## amorphous In-Ga mixed oxide with a molar In-to-Ga ratio of 3:1, In atom (bonded to 6 O; 3.28 Å from the defect) at interstitial H (charge -1; as H on metal; nearest metals Ga at 1.7 Å, In at 2.3 Å, Ga at 2.9 Å, Ga at 3.2 Å and In at 3.3 Å)
DFT (r2SCAN) results
remark: such values missed their lab check, which had only other elements; a learned potential made the glass; usually not the lowest form at this charge
¹¹⁵In NQCC (C_Q): 189 MHz
asymmetry parameter of the nuclear quadrupole interaction: 0.46